Computed values

Calculations on tetragonal LaY<sub>2</sub>MgO (space group P4/mmm, No. 123) with r2SCAN meta-GGA yield a 2p orbital population per O atom (occupied states) of 4.8 and a normalized first moment of the occupied O 2p projected density of states about E<sub>F</sub> of -5.77 eV. With r2SCAN meta-GGA, we obtain for monoclinic ScZrS<sub>3</sub> (space group P2<sub>1</sub>/m, No. 11) a 3d orbital population per Sc atom (occupied states) of 1.7, a 4d orbital population per Zr atom (occupied states) of 2.8, a 3p orbital population per S atom (occupied states) of 4.7 and a normalized first moment of the occupied S 3p projected density of states about E<sub>F</sub> of -4.16 eV. Calculations on tetragonal RbTlCaBr<sub>4</sub> (space group I4mm, No. 107) with r2SCAN+rVV10 yield a 4p orbital population per Rb atom (occupied states) of 6.0, a mean energy of the filled rubidium 4p states measured from the valence band edge of -9.22 eV, a 6s orbital population per Tl atom (occupied states) of 2.0, a mean energy of the filled thallium 6s states measured from the valence band edge of -3.35 eV, a 6p orbital population per Tl atom (occupied states) of 0.7 and a 4p orbital population per Br atom (occupied states) of 5.7. Calculations on K2BiPuO6 (space group Fm-3m) with r2SCAN+U yield a 3p orbital population per K atom (occupied states) of 6.0, a mean energy of the filled potassium 3p states measured from the valence band edge of -12.52 eV, a 6s orbital population per Bi atom (occupied states) of 1.7, a mean energy of the filled bismuth 6s states measured from the valence band edge of -8.36 eV, a 6p orbital population per Bi atom (occupied states) of 1.2 and a mean energy of the filled bismuth 6p states measured from the valence band edge of -4.34 eV. With r2SCAN meta-GGA, we obtain for tetragonal SrRuIrAs<sub>2</sub> (space group I-4m2, No. 119) a 4d orbital population per Ru atom (occupied states) of 7.4, a normalized first moment of the occupied Ru 4d projected density of states about E<sub>F</sub> of -2.71 eV, a 5d orbital population per Ir atom (occupied states) of 8.0, a normalized first moment of the occupied Ir 5d projected density of states about E<sub>F</sub> of -3.49 eV, a 4s orbital population per As atom (occupied states) of 1.7 and a normalized first moment of the occupied As 4s projected density of states about E<sub>F</sub> of -12.16 eV. With r2SCAN meta-GGA, we obtain for trigonal CaLaMg<sub>2</sub>Ge<sub>2</sub> (space group P-3m1, No. 164) a 5d orbital population per La atom (occupied states) of 2.4, a normalized first moment of the occupied La 5d projected density of states about E<sub>F</sub> of -2.08 eV, a 4f orbital population per La atom (occupied states) of 0.1, a normalized first moment of the occupied La 4f projected density of states about E<sub>F</sub> of -1.73 eV, a 4s orbital population per Ge atom (occupied states) of 1.6 and a normalized first moment of the occupied Ge 4s projected density of states about E<sub>F</sub> of -8.74 eV. Calculations on hexagonal Hf<sub>4</sub>C<sub>2</sub>BiP (space group P-6m2, No. 187) with r2SCAN meta-GGA yield a 5d orbital population per Hf atom (occupied states) of 3.0, a 2p orbital population per C atom (occupied states) of 3.4, a normalized first moment of the occupied C 2p projected density of states about E<sub>F</sub> of -3.65 eV, a 6s orbital population per Bi atom (occupied states) of 1.7, a normalized first moment of the occupied Bi 6s projected density of states about E<sub>F</sub> of -11.87 eV and a 6p orbital population per Bi atom (occupied states) of 3.4. Calculations on trigonal KPbScBr<sub>6</sub> (space group P-31c, No. 163) with r2SCAN+rVV10 yield a 3p orbital population per K atom (occupied states) of 6.0, a mean energy of the filled potassium 3p states measured from the valence band edge of -12.09 eV, a 6s orbital population per Pb atom (occupied states) of 2.0, a mean energy of the filled lead 6s states measured from the valence band edge of -6.12 eV, a 6p orbital population per Pb atom (occupied states) of 1.3 and a 3d orbital population per Sc atom (occupied states) of 1.5.